Simulation summary

Sc₆Ni₂Rh (Immm), (0 1 1) surface, non-spin-polarized by r2SCAN meta-GGA → work function 3.51 eV
B2 AuZn (Pm3̄m), (1 1 1) surface by r2SCAN meta-GGA → work function 4.59 eV